When Sr₃Ga₂As₄ (C2/m) is calculated with HSE06 (remark: doubtful: it includes the strain energy of another functional's geometry), the enthalpy of formation is -0.95 eV per atom.
When Li₂SiTeSe₂ (Cmc2₁) is calculated with HSE06, the enthalpy of formation is -0.88 eV per atom.